Ga6N2P3As (space group P3m1) (+2% biaxial strain in the (0001) plane) was studied in MACE-MPA-0 (machine-learned potential), where its strain energy per atom equals 6.824 meV atom⁻¹ and its average of the two in-plane principal stresses (tension taken as positive) equals 2.913 GPa.
When Al0.5In0.5P (alloy, F-43m) is measured, the smallest direct gap is 2.61 eV (film, 6e+17 carriers per cm³, p-type cladding layer in laser structure, photoreflectance). trigonal InAlP2 (space group P3m1) (at 1 GPa) was studied in r²SCAN, where its calculated energy band gap equals 1.78 eV.
monoclinic La4Sc4SeS (space group C2/m) was studied in HSE, where its volume equals 28.3 Å^3/atom.
ZrAlSe (space group P4/nmm) was studied in GGA-PBEsol, where its volume equals 19.3 Å^3/atom.
orthorhombic Ga2TaBiO8 (space group Cmmm) was studied in GGA-PBEsol, where its Voigt–Reuss–Hill shear modulus equals 88.90 GPa, its aggregate Young's modulus Y (VRH) equals 231.1 GPa, its Poisson's ratio ν_H in the Hill approximation equals 0.300, its polycrystalline longitudinal elastic wave velocity v_l equals 6.227 km/s and its transverse wave speed c_T in a polycrystalline solid equals 3.329 km/s.
tetragonal Mg3ZnO4 (space group P4/mmm) was studied in GGA-PBEsol, where its volume equals 9.4 Å^3/atom.
Within WC, PtCo3 (space group Pm-3m) (remark: without LO-TO splitting) is found to have a highest Γ-point phonon frequency of 247 cm^-1.
tetragonal manganese mononitride (space group I4/mmm) was studied in GGA-PBEsol, where its magnetic moment equals 0.00 Bohr magnetons per atom.
orthorhombic Nb2Al (space group Fmmm) was studied in PET-MAD-S 1.6 (machine-learned potential), where its formation energy from the elements equals -0.24 eV/atom.
rhombohedral HgCu (space group R-3m) was studied in GGA-PBEsol, where its calculated energy band gap equals 0.00 eV.
Within HSE06+D3(BJ), monoclinic KSnFI2 (space group P21/m) is found to have a formation energy from the elements of -1.75 eV/atom.
TaFeCoSi (space group F-43m) was studied in PBEsol+SOC, where its magnetic moment equals 0.50 Bohr magnetons per atom.